Formula	Symmetry	Functional	Result
NaPbNpCl6	P-31c	r2SCAN+rVV10	density-of-states mass of conduction electrons 18 mₑ; effective conduction band density of states (300 K) 1.9e+21 cm⁻³; energy offset of the next same-spin conduction band 0.00 eV; mdh* 20 mₑ; effective density of states in the valence band at room temperature 2.3e+21 cm⁻³; valence-band separation Ev1 − Ev2 within the VBM spin channel 0.00 eV
PdGeTeO6	P-31c	DFT-r2SCAN	density-of-states mass of conduction electrons 7.5 mₑ; effective conduction band density of states (300 K) 5.2e+20 cm⁻³; energy offset of the next same-spin conduction band 0.15 eV; hole effective mass 7.1 mₑ; mdh* 19 mₑ; effective density of states in the valence band at room temperature 2e+21 cm⁻³
SrMg2P2	P-3m1	DFT-r2SCAN	density-of-states mass of conduction electrons 1.4 mₑ; effective conduction band density of states (300 K) 4.1e+19 cm⁻³; energy separation between the two lowest conduction bands 1.52 eV; hole effective mass 0.71 mₑ; mdh* 1.8 mₑ; effective density of states in the valence band at room temperature 5.9e+19 cm⁻³
TlBe2F5	C2/c	DFT-r2SCAN	density-of-states mass of conduction electrons 0.75 mₑ; effective conduction band density of states (300 K) 1.6e+19 cm⁻³; energy separation between the two lowest conduction bands 0.71 eV; hole effective mass 4.1 mₑ; mdh* 11 mₑ; effective density of states in the valence band at room temperature 9.6e+20 cm⁻³
CaBiGaO4	Cmcm	DFT-r2SCAN	density-of-states mass of conduction electrons 0.89 mₑ; effective conduction band density of states (300 K) 2.1e+19 cm⁻³; energy separation between the two lowest conduction bands 0.73 eV; hole effective mass 0.96 mₑ; mdh* 3.8 mₑ; effective density of states in the valence band at room temperature 1.8e+20 cm⁻³
alpha-silver antimony sulfide	C2/c	DFT-r2SCAN	density-of-states mass of conduction electrons 1.2 mₑ; effective conduction band density of states (300 K) 3.4e+19 cm⁻³; energy separation between the two lowest conduction bands 0.16 eV; hole effective mass 1.4 mₑ; mdh* 2.8 mₑ; effective density of states in the valence band at room temperature 1.2e+20 cm⁻³
Na2ZnSi2O6	Fdd2	DFT-r2SCAN	density-of-states mass of conduction electrons 0.48 mₑ; effective conduction band density of states (300 K) 8.3e+18 cm⁻³; energy separation between the two lowest conduction bands 1.34 eV; hole effective mass 10 mₑ; mdh* 14 mₑ; effective density of states in the valence band at room temperature 1.3e+21 cm⁻³
ordered Sr0.5Ca0.5Ga2O4	Imm2	DFT-r2SCAN	density-of-states mass of conduction electrons 0.37 mₑ; effective conduction band density of states (300 K) 5.6e+18 cm⁻³; energy separation between the two lowest conduction bands 3.08 eV; hole effective mass 22 mₑ; mdh* 22 mₑ; effective density of states in the valence band at room temperature 2.6e+21 cm⁻³
Mg3CrN3	Cmcm	DFT-r2SCAN	density-of-states mass of conduction electrons 2.0 mₑ; effective conduction band density of states (300 K) 6.9e+19 cm⁻³; energy offset of the next same-spin conduction band 0.22 eV; hole effective mass 2.3 mₑ; mdh* 3.4 mₑ; effective density of states in the valence band at room temperature 1.6e+20 cm⁻³
lutetium oxybromide	R-3m	r2SCAN+rVV10	density-of-states mass of conduction electrons 3.9 mₑ; effective conduction band density of states (300 K) 2e+20 cm⁻³; energy separation between the two lowest conduction bands 1.57 eV; hole effective mass 1.7 mₑ; mdh* 3.6 mₑ; effective density of states in the valence band at room temperature 1.7e+20 cm⁻³
Rb2UOS3	Immm	r2SCAN+rVV10	density-of-states mass of conduction electrons 9.6 mₑ; effective conduction band density of states (300 K) 7.5e+20 cm⁻³; energy separation between the two lowest conduction bands 0.00 eV; hole effective mass 1.3 mₑ; mdh* 3.8 mₑ; effective density of states in the valence band at room temperature 1.9e+20 cm⁻³
BaNiN3	C2/m	DFT-r2SCAN	density-of-states mass of conduction electrons 7.2 mₑ; effective conduction band density of states (300 K) 4.8e+20 cm⁻³; energy separation between the two lowest conduction bands 0.36 eV; hole effective mass 8.1 mₑ; mdh* 18 mₑ; effective density of states in the valence band at room temperature 2e+21 cm⁻³
K3Ag3P2	R-3m	r2SCAN+rVV10	density-of-states mass of conduction electrons 0.44 mₑ; effective conduction band density of states (300 K) 7.4e+18 cm⁻³; energy separation between the two lowest conduction bands 0.84 eV; hole effective mass 0.86 mₑ; mdh* 1.4 mₑ; effective density of states in the valence band at room temperature 4.4e+19 cm⁻³
C6H4Br2S3	P21/c	r2SCAN+rVV10	density-of-states mass of conduction electrons 6.5 mₑ; effective conduction band density of states (300 K) 4.2e+20 cm⁻³; energy separation between the two lowest conduction bands 0.00 eV; hole effective mass 3.0 mₑ; mdh* 5.4 mₑ; effective density of states in the valence band at room temperature 3.1e+20 cm⁻³
Li4ZnBr6	Cc	r2SCAN+rVV10	density-of-states mass of conduction electrons 0.38 mₑ; effective conduction band density of states (300 K) 5.8e+18 cm⁻³; energy separation between the two lowest conduction bands 0.99 eV; hole effective mass 3.3 mₑ; mdh* 4.7 mₑ; effective density of states in the valence band at room temperature 2.6e+20 cm⁻³
Co2CrTi3(PO4)6	R3	r2SCAN+U	density-of-states mass of conduction electrons 8.3 mₑ; effective conduction band density of states (300 K) 5.9e+20 cm⁻³; energy offset of the next same-spin conduction band 0.14 eV; absolute energy difference between the majority- and minority-spin conduction band edges 0.19 eV; mdh* 12 mₑ; effective density of states in the valence band at room temperature 1.1e+21 cm⁻³
Cs2NdSmSe4	P2/m	r2SCAN+rVV10	density-of-states mass of conduction electrons 1.1 mₑ; effective conduction band density of states (300 K) 3e+19 cm⁻³; energy separation between the two lowest conduction bands 0.00 eV; hole effective mass 0.76 mₑ; mdh* 1.5 mₑ; effective density of states in the valence band at room temperature 4.5e+19 cm⁻³
C6H16I2N2Pd	C2/c	r2SCAN+rVV10	density-of-states mass of conduction electrons 2.1 mₑ; effective conduction band density of states (300 K) 7.8e+19 cm⁻³; energy separation between the two lowest conduction bands 0.33 eV; hole effective mass 4.1 mₑ; mdh* 4.5 mₑ; effective density of states in the valence band at room temperature 2.4e+20 cm⁻³
ordered CeBr0.5Cl2.5	Pm	r2SCAN+U	density-of-states mass of conduction electrons 30 mₑ; effective conduction band density of states (300 K) 4.1e+21 cm⁻³; energy offset of the next same-spin conduction band 0.01 eV; absolute energy difference between the majority- and minority-spin conduction band edges 0.89 eV; hole effective mass 37 mₑ; mdh* 18 mₑ
C15H11AsOS2	Cc	r2SCAN+rVV10	density-of-states mass of conduction electrons 2.2 mₑ; effective conduction band density of states (300 K) 8.2e+19 cm⁻³; energy separation between the two lowest conduction bands 0.18 eV; hole effective mass 17 mₑ; mdh* 15 mₑ; effective density of states in the valence band at room temperature 1.5e+21 cm⁻³
RbGaO2	Pbca	DFT-r2SCAN	density-of-states mass of conduction electrons 0.37 mₑ; effective conduction band density of states (300 K) 5.6e+18 cm⁻³; energy separation between the two lowest conduction bands 0.65 eV; hole effective mass 5.4 mₑ; mdh* 8.4 mₑ; effective density of states in the valence band at room temperature 6.1e+20 cm⁻³
C4H3NO4S4	P21/c	r2SCAN+rVV10	density-of-states mass of conduction electrons 8.2 mₑ; effective conduction band density of states (300 K) 5.9e+20 cm⁻³; energy separation between the two lowest conduction bands 0.00 eV; hole effective mass 3.1 mₑ; mdh* 4.7 mₑ; effective density of states in the valence band at room temperature 2.5e+20 cm⁻³
HoTmO2(CN2)	P3m1	DFT-r2SCAN	density-of-states mass of conduction electrons 0.72 mₑ; effective conduction band density of states (300 K) 1.5e+19 cm⁻³; energy separation between the two lowest conduction bands 1.21 eV; hole effective mass 2.9 mₑ; mdh* 8.0 mₑ; effective density of states in the valence band at room temperature 5.7e+20 cm⁻³
MgS2	Pa-3	DFT-r2SCAN	density-of-states mass of conduction electrons 3.8 mₑ; effective conduction band density of states (300 K) 1.9e+20 cm⁻³; energy separation between the two lowest conduction bands 0.15 eV; hole effective mass 1.1 mₑ; mdh* 4.2 mₑ; effective density of states in the valence band at room temperature 2.2e+20 cm⁻³
Cs2GdErTe4	P-3m1	r2SCAN+rVV10	density-of-states mass of conduction electrons 0.97 mₑ; effective conduction band density of states (300 K) 2.4e+19 cm⁻³; energy offset of the next same-spin conduction band 0.02 eV; hole effective mass 0.68 mₑ; mdh* 2.0 mₑ; effective density of states in the valence band at room temperature 7.3e+19 cm⁻³
Fe9Al15O32	C2	r2SCAN+U	density-of-states mass of conduction electrons 15 mₑ; effective conduction band density of states (300 K) 1.5e+21 cm⁻³; energy offset of the next same-spin conduction band 0.00 eV; hole effective mass 49 mₑ; mdh* 18 mₑ; effective density of states in the valence band at room temperature 2e+21 cm⁻³
Na4NiU3N8	C2/m	DFT-r2SCAN	density-of-states mass of conduction electrons 5.2 mₑ; effective conduction band density of states (300 K) 3e+20 cm⁻³; energy separation between the two lowest conduction bands 0.28 eV; hole effective mass 6.2 mₑ; mdh* 13 mₑ; effective density of states in the valence band at room temperature 1.2e+21 cm⁻³
Sr4SnI4	C2/m	r2SCAN+rVV10	density-of-states mass of conduction electrons 0.54 mₑ; effective conduction band density of states (300 K) 1e+19 cm⁻³; energy separation between the two lowest conduction bands 0.61 eV; hole effective mass 0.71 mₑ; mdh* 1.7 mₑ; effective density of states in the valence band at room temperature 5.6e+19 cm⁻³
C6H7K2NO9S	P-1	r2SCAN+rVV10	density-of-states mass of conduction electrons 10 mₑ; effective conduction band density of states (300 K) 8e+20 cm⁻³; energy separation between the two lowest conduction bands 0.06 eV; mdh* 16 mₑ; effective density of states in the valence band at room temperature 1.6e+21 cm⁻³; VB1–VB2 splitting 0.12 eV
ordered LaBr2.5Cl0.5	Pm	r2SCAN+rVV10	density-of-states mass of conduction electrons 25 mₑ; effective conduction band density of states (300 K) 3.1e+21 cm⁻³; energy separation between the two lowest conduction bands 0.00 eV; hole effective mass 2.1 mₑ; mdh* 3.2 mₑ; effective density of states in the valence band at room temperature 1.4e+20 cm⁻³
barium manganese niobate	P-3m1	r2SCAN+U	density-of-states mass of conduction electrons 1.6 mₑ; effective conduction band density of states (300 K) 5.1e+19 cm⁻³; energy offset of the next same-spin conduction band 0.09 eV; hole effective mass 1.6 mₑ; mdh* 4.6 mₑ; effective density of states in the valence band at room temperature 2.5e+20 cm⁻³
Cs2K5O2Br3	I4/mmm	r2SCAN+rVV10	density-of-states mass of conduction electrons 0.40 mₑ; effective conduction band density of states (300 K) 6.2e+18 cm⁻³; energy separation between the two lowest conduction bands 0.51 eV; hole effective mass 2.4 mₑ; mdh* 5.7 mₑ; effective density of states in the valence band at room temperature 3.4e+20 cm⁻³